| Compound | Space group | Case | Method | Remark | net magnetization [μ_B/atom] |
|---|---|---|---|---|---|
| IrCo$_2$ | No. 187 | - | HISS | not the ground state; doubtful: the run may have ended in a false, metastable or unconverged electronic or spin state | 1.6 |
| CoPt$_2$Ni$_2$(11$\bar{2}$0) slab | No. 160 | 5.3 Å thin film | r2SCAN | - | 0.9 |
| Ca$_4$PtAu | - | (001) surface slab, thickness ≈ 11 Å, indices referred to the ordered cell, Eu substituted for the outermost Ca | r2SCAN | - | 0.6 |
| Co$_2$CuAl$_3$(101) slab | No. 123 | 5.4 Å thin film | HSE06 | doubtful: the cells may be in different spin or electronic states, so their differences needn't come from the stated change | 0.4 |
| SrMnSi | No. 129 | - | N12 | - | 0.6 |
| ScHfCuGa(110) slab | No. 216 | 9.2 Å thin film | rMS-RPBEl | - | 0.0 |
| gamma-MnO2 | C2/m | (001) surface, 19.6 Å film | LDA | not the ground state | 1.0 |
| Mn$_5$Al | No. 65 | - | PBEsol+SOC | - | 0.6 |
| Co$_2$Pd$_3$Ni$_4$(001) slab | No. 12 | 11.0 Å thin film | r2SCAN | - | 0.9 |
| BaCoAuP | P4/nmm | (100) surface, 7.6 Å film | LDA | - | 0.0 |
| Mn$_2$FePtNi$_4$Pd$_4$ | No. 1 | - | r2SCAN | - | 1.3 |
| VFePt2 | Pmmn | - | BEEF-vdW | doubtful | 0.5 |
| AgCrTe$_2$(11$\bar{2}$0) slab | No. 166 | 3.9 Å thin film | MGGAC | - | 0.8 |
| ReCr2O6 | P42/mnm | - | vdW-DF-C09 | - | 0.8 |
| MnTiO3 | Pnma | - | HSE06 | not the ground state | 1.0 |
| FePt$_5$Zn$_4$(110) slab | No. 123 | 4.0 Å thin film | HISS | - | 0.4 |